Computed values

Formula	Space group	Theory	Rb NQCC (absolute value) [MHz]	Highest-frequency Rb NQR line [MHz]
cesium rubidium iridium chloride CsRb₂IrCl₆	#59	r2SCAN+rVV10	9.80	5.06